DFT results

When a neutral Sb interstitial (Sb_i) in GeSb2S4 (space group R3m) (vs. pure elements, 28 atoms/cell) is calculated with PET-OMAD-S (machine-learned potential) (remark: doubtful: it includes the strain energy of another functional's geometry), the defect formation enthalpy ΔH_f is 1.37 eV.

When a neutral Sb monovacancy (VSb) (next to 6 Se) in GeSb2Se2Te2 (space group R3m) (vs. pure elements, 28 atoms/cell) is calculated with DFT (r2SCAN) (remark: doubtful: it includes the strain energy of another functional's geometry), the defect formation enthalpy ΔH_f is 1.02 eV.